According to optB88-vdW, neutral N_C (site 3 of 3) in Nb₆C₅N (P-31m) (calculated in a cell of 36 atoms) has a density of states within about 0.4 eV of the Fermi level of 0.428 states/eV per atom.
According to r2SCAN, Si_Al in InGaAlSb₃ (Amm2) (1 out of 4) has a density of states within about 0.4 eV of the Fermi level of 0.344 states/eV per atom.
At the BEEF-vdW level, neutral V_Se in CuIn₂S₂Se₂ (C2) (calculated in a cell of 35 atoms) shows a density of states within about 0.4 eV of the Fermi level of 0.566 states/eV per atom.
According to WC, As_Ga in MAX-phase Mo₂GaC (1 out of 8) has a density of states within about 0.4 eV of the Fermi level of 0.563 states/eV per atom.
According to r2SCAN+SOC, Ag_Ti in NiAs-type titanium(II) sulfide (1 out of 18) has a density of states within about 0.4 eV of the Fermi level of 0.659 states/eV per atom.
At the r2SCAN level, Cd_Al (4-fold site) in La₂CuZn₄Al₃ (P-4m2) (x_Cd = 6.67%) shows a density of states within about 0.4 eV of the Fermi level of 0.433 states/eV per atom.
At the HSE12s level, In_Zn in YRu₂Zn₂C (P4/mmm) (x_In = 25%) shows a density of states within about 0.4 eV of the Fermi level of 0.301 states/eV per atom.
At the BLYP level, neutral Pt_Nb (8-fold site) in Nb₅Pt₃O (P6₃/mcm) (calculated in a cell of 36 atoms) shows a density of states within about 0.4 eV of the Fermi level of 0.689 states/eV per atom.
According to r2SCAN, Zr_Nb (7-fold site) in Nb₃B₄ (C2/m) (1 out of 15) has a density of states within about 0.4 eV of the Fermi level of 0.276 states/eV per atom.
At the HSE03 level, O_N (site 7 of 7) in Hf₄Ti₃N₇ (R3m) (x_O = 14.3%) shows a density of states within about 0.4 eV of the Fermi level of 0.340 states/eV per atom.
At the LDA level, Hg substituting for Al in Rh3Al (I4/mmm) (1 in 8) shows a density of states within about 0.4 eV of the Fermi level of 0.901 states/eV per atom.
At the PBEsol level, neutral Zn_Cu (site 3 of 3) in AgCu₃Zn₄ (P4/mmm) (calculated in a cell of 32 atoms) shows a density of states within about 0.4 eV of the Fermi level of 0.254 states/eV per atom.
At the PBEsol level, LiMg₂Ni₃H₉ (P-3m1) shows a density of states within about 0.4 eV of the Fermi level of 0.134 states/eV per atom and an energy of mixing from LiNiH3 and MgNiH3 in the Pm-3m structure of -21.57 meV/atom.
According to MS-B86bl, a neutral H interstitial in Mg6Y2Zr (P6/mmm) (27-atom cell) has a density of states within about 0.4 eV of the Fermi level of 0.759 states/eV per atom.
According to r2SCAN, MgZrIn₆ (P4/mmm) has a density of states within about 0.4 eV of the Fermi level of 0.428 states/eV per atom.
According to r2SCAN+SOC, Nb3Ru (P4/mmm) has a density of states within about 0.4 eV of the Fermi level of 0.578 states/eV per atom.
According to PBEsol, Ag_Ru (site 2 of 3) in Y₄Ru₃Rh (P4/mmm) (1 out of 12) has a density of states within about 0.4 eV of the Fermi level of 0.626 states/eV per atom.
At the r2SCAN+rVV10 level, VSnO₂ (R-3m) shows a density of states within about 0.4 eV of the Fermi level of 0.444 states/eV per atom, a spin polarisation near the Fermi level of 74.07 % and a largest spin moment on one atom of 1.657 μB.
At the LDA level, Mg_Sn (next to 4 Sn) in SiSn (I-4m2) (1 out of 25) shows a density of states within about 0.4 eV of the Fermi level of 0.144 states/eV per atom.
According to r2SCAN+SOC, Hf4Zr2CN5 (C2/m) has a density of states within about 0.4 eV of the Fermi level of 0.257 states/eV per atom.
According to AM05, neutral V_Ni (site 3 of 3) in PtNi₅Al₆ (P4/mmm) (calculated in a cell of 48 atoms) has a density of states within about 0.4 eV of the Fermi level of 0.412 states/eV per atom.
According to PBEsol, Sr₄Ni₂Pt₆Si₃Ge₅ (Fmm2) has a density of states within about 0.4 eV of the Fermi level of 0.522 states/eV per atom and an energy of mixing from Sr2NiPt3Si4 and Sr2NiPt3Ge4 in the P-4m2 structure of 0.826 meV/atom.
At the HSE12s level, Ta_Nb in a sheet of NbAsSe₅ (1 out of 4) shows a density of states within about 0.4 eV of the Fermi level of 0.289 states/eV per atom.
At the r2SCAN level, Mg₄As₃ (I-43d) shows a density of states within about 0.4 eV of the Fermi level of 0.490 states/eV per atom.